Computed values

| Crystal | Space group | Method | Critical temperature Tc (Coulomb pseudopotential μ* = 0.10, 4f moments excluded) [K] | Critical temperature Tc (Coulomb pseudopotential μ* = 0.16, 4f moments excluded) [K] |
|---|---|---|---|---|
| Ru3PrB2 | P6/mmm, hexagonal | r2SCAN | 4.1 | 1.9 |
| Dy4NiGa12 | Im-3m | r2SCAN | 0.00 | 0.00 |
| Sm3Ga | Pm-3m | r2SCAN | 10 | 7.8 |